First-principles data

Calculations on an O_{C} center in 4H-silicon carbide (P6_3mc, hexagonal) (4H polytype, charge +1, spin 1/2, on the hexagonal site of C, about Cs symmetry, nucleus: C with 4 Si at 1.88 to 1.89 Å, 4.59 Å from the atom with the most spin) with PBEsol on HSE06 geometries yield an A_iso(¹³C) of 16.1 MHz, an anisotropic ¹³C HFC A_aniso (A∥ = A_iso + 2A_aniso) of 1.60 MHz and a Voronoi spin population of the atom of 0.017 electrons.
Calculations on the C_{i}–H_{i} pair in diamond (carbon) (charge 0, spin 1/2, about Cs symmetry, nucleus: C with 4 C at 1.44 to 1.58 Å, 2.23 Å from the atom with the most spin, mean of 2 alike) with PBEsol on HSE06 geometries yield an A_iso(¹³C) of 61.9 MHz, an anisotropic ¹³C HFC A_aniso (A∥ = A_iso + 2A_aniso) of 5.72 MHz and a Voronoi spin population of the atom of 0.043 electrons.
With DD-PBE0 on HSE06 geometries, we obtain for the C_{O}–F_{i} pair in quartz (silica) (P3_221, trigonal) (charge 0, spin 1/2, about C1 symmetry, nucleus: C with 1 F at 1.36 Å and 2 Si at 1.82 Å, part of the defect and with the most spin) an A_iso(¹³C) of 87.4 MHz, an anisotropic ¹³C HFC A_aniso (A∥ = A_iso + 2A_aniso) of 75.4 MHz and a Voronoi spin population of the atom of 0.791 electrons.
Calculations on the S_{Si}–C_{i} pair in silicon (charge +1, spin 1/2, about Cs symmetry, nucleus: C with 1 S at 1.74 Å and 2 Si at 1.89 Å, part of the defect and with the most spin) with hybrid DFT (HSE06) yield an A_iso(¹³C) of 74.3 MHz, an anisotropic ¹³C HFC A_aniso (A∥ = A_iso + 2A_aniso) of 53.0 MHz, a Voronoi spin population of the atom of 0.575 electrons, an atomic s spin population ρ_s (PAW sphere) of 0.020 electrons and a p-orbital spin population in the atom's PAW sphere of 0.297 electrons.